Simulation summary

With rev-vdW-DF2, we obtain for trigonal Hf2 S1 Se1 Te2 (P3m1) (remark: doubtful) a D(E) averaged from about 0.2 eV below to about 0.2 eV above EF of 0.382 states/eV per atom. Calculations on orthorhombic Mn4 Se3 Te1 (Pmm2) (-3.6% uniaxial strain parallel to [100]) with DFT (LDA) yield a magnetic moment of 0.00 μB/atom. With DFT (r2SCAN), we obtain for tetragonal Cs1 N2 (I4/mmm) (cell parameters taken from CsO₂) (remark: without LO-TO splitting) an ω_max(Γ) of 2024 cm^-1. Calculations on trigonal Cd4 Se3 Te3 Zn2 (P3m1) with PET-OMAD-S (machine-learned potential) yield a second-order elastic constant C44 of 14.03 GPa, a ν (Hill average) of 0.345, a speed of sound (longitudinal, polycrystalline) of 3.464 km s⁻¹, a transverse sound velocity vt of the polycrystalline aggregate of 1.686 km s⁻¹ and a θD from the mean sound velocity of 183.4 K. With DFT-PBEsol, we obtain for rhombohedral Au1 Bi1 Te2 (R3m) a ρ of 9.787 g/cm^3, an average nearest-neighbour interatomic distance of 2.925 angstrom, a unit cell dimension a of 4.080 angstrom and an average distance from the Au site to its 4 nearest neighbors of 2.845 angstrom. With DFT (r2SCAN), we obtain for Co5Pd3 (Pm) a magnetic moment of 1.29 μB/atom. Calculations on tetragonal Al2 As3 Ga3 Sb2 (I4̄m2) (+1.5% uniaxial strain parallel to [110]) with DFT-PBE yield a V/N of 26.3 Å³ per atom. Calculations on trigonal Cr2 Mo1 S8 W1 (P3m1) with r2SCAN+rVV10 (remark: doubtful) yield a computed band gap Eg of 0.20 eV. Calculations on hexagonal Hf3 Mg2 O8 (P6₃mc) with r2SCAN+rVV10 yield an effective mass of electrons of 1.52 m_0. Calculations on orthorhombic O7 Pb2 V2 (Imma) with PBE+U yield a ΔEf of -2.00 eV atom⁻¹. As measured, O7 Pb2 V2 (P21/c) has a formation enthalpy of -2133 kJ/mol (298 K). Calculations on Hf3CN2 (C2/m) with DFT (r2SCAN) yield a D(E) averaged from about 0.4 eV below to about 0.4 eV above EF of 0.243 states/eV per atom. Calculations on CdPbSe2 (P4mm) with DFT (r2SCAN) yield a D(E) averaged from about 0.2 eV below to about 0.2 eV above EF of 0.115 states/eV per atom.